Simulation summary

With LC-ωPBE-D3(BJ)/SMD//B3LYP-D4, we obtain for the aqueous cleavage of the Si-Si bond of Si(SiH3)F2-SiH3 (a cluster model of silicon) by water (1 further explicit water, in pure water, direct path with no adduct) (remark: this method missed its lab check) a complexation free energy at 25 °C (reactant complex minus separated reactants) of 20.5 kJ/mol, a TS Gibbs energy relative to the separated reactants at 25 °C (Si-O formation, Si-Si rupture, H transfer) of 123.3 kJ/mol and a free energy of the product complex with respect to the isolated reactants at 25 °C of -94.1 kJ/mol.
With PBEsol, we obtain for interstitial aluminum in diamond cubic silicon (net charge: +2, unpaired electrons: 1) an Al self-force constant (same in all directions) of 7.5 eV/Å².
Calculations on the gas-phase abstraction Zn(C2H5)2 + O → Zn(CH3CH)(C2H5) + OH with transition-state theory with Eckart tunneling on PBE0-D3(BJ)//ωB97X-D3(BJ) (remark: in ωB97M-V at 300 °C it's limited by collisions, so only an upper bound; overstated, as the saddle lies below the reactants; the pair may be trapped as a complex) yield a log10 k at 100 °C (high-pressure limit, k in cm³ molecule⁻¹ s⁻¹) of -9.2, a log10 k at 200 °C (high-pressure limit, k in cm³ molecule⁻¹ s⁻¹) of -9.2, a log10 k at 300 °C (high-pressure limit, k in cm³ molecule⁻¹ s⁻¹) of -9.1 and a log10 k at 400 °C (high-pressure limit, k in cm³ molecule⁻¹ s⁻¹) of -9.1.
With PBE0-D3(BJ)/SMD//B3LYP-D4, we obtain for the breaking of the Si-Ge bond in a cluster model of SiGe, Si(GeH3)3-GeH3, on reaction with NH2O⁻ in the aqueous phase (3 additional explicit H₂O, etchant at 1 mol L⁻¹, associative reaction path) (remark: this method missed its lab check; no saddle was found, so a constrained structure stands in for it) a Gibbs free energy change ΔG on going from the separated reactants to the second TS (Si–Ge scission) at 25 °C of 51.8 kJ/mol.
With DD-PBE0 on HSE06 geometries, we obtain for Tc on Si's site in alpha-quartz SiO2 (P3221) (charge +1, spin 1, about C2 symmetry, nucleus: Si with 4 O at 1.59 to 1.66 Å, 3.23 Å from the atom with the most spin, mean of 2 alike) an integrated spin magnetization in the atom's Voronoi volume of 0.006 electrons.
Calculations on MoOCl4* → MoCl4* + O* on the Mo/Si-terminated (110) surface of tetragonal MoSi2 with RPBE//rev-vdW-DF2 (remark: it probably has a faster way to split) yield an ETS − EIS, with the adsorbed reactant as initial state of 0.80 eV and an energy of the activated complex relative to the reactant in the gas phase of -2.24 eV.
Calculations on the product complex of Zr(N(CH3)2)4 + HCOOH → Zr(N(CH3)2)3(HCOO) + HN(CH3)2 (gas-phase protolysis) (spin-zero state) with r2SCAN-D4//ωB97X-D3(BJ) (remark: not checked against measurements) yield an enthalpy minus the summed enthalpies of the isolated reactants, all at 298 K of -177.6 kJ/mol.
Calculations on a freestanding (011)-oriented monoclinic Hf0.5Zr0.5O2 (P21/c) thin film with a thickness of 8 cation layers (layered Hf/Zr ordering, 3 adsorbed NH3 per face, 38 Å² surface cell) with PBEsol on r2SCAN+rVV10 geometries (remark: not checked against measurements; sensitive to the arrangement of H) yield a magnitude of the vacuum-level offset between the two faces of 0.09 eV.